Computed values

Pb15Tm8SnSb8O48 (P1) was studied in r²SCANh, where its ΔH_f equals -2.09 eV atom⁻¹.
AgHg2InS4 (I-42m) was studied in r²SCAN, where its atomic volume equals 25.3 A^3/atom.
A Ga_i center in Ca5Zr3F22 (P21212) was studied in the study of a defect (r²SCAN, against HSE06's band edges), where its ΔE_f of the defect at midgap under optimal growth conditions for its formation equals -0.12 eV and its midgap interstitial formation energy E_form relative to the elemental phase equals -0.12 eV.
V3N2 (R-3c) was studied in r²SCAN, where its B_0 equals 300 GPa.
ZnBeSe2 (I-42d) was studied in r²SCAN, where its B_0 equals 72 GPa.
Ho2NiSi3 (P6/mmm) was studied in r²SCAN, where its shear modulus equals 82 GPa and its Young's modulus of elasticity equals 200 GPa.
Within r²SCAN+rVV10, Zn2SnGeP4 (I-4) is found to have a B_0 of 81 GPa.
Within r²SCAN, Mg5Ta3N8 (R-3m) is found to have an atomic volume of 10.3 A^3/atom.
Pt3SnBi5 (P2/m) was studied in r²SCAN, where its B_0 equals 90 GPa.
Within r²SCAN+rVV10, Ga2TeSe2 (I41md) is found to have a ΔH_f of -0.59 eV atom⁻¹.
LaMnNi4 (P-6m2) was studied in r²SCAN, where its theoretical band gap equals 0.00 eV.
Mn2Ga2S5 (P-3m1) was studied in r²SCAN+rVV10, where its atomic volume equals 19.8 A^3/atom.